Calculated properties

At the HSE06 hybrid DFT level, the (001) surface plane of CaO5Se2 in C2/c, no. 15 (8.0 Å film) shows a calculated band gap of 5.19 eV.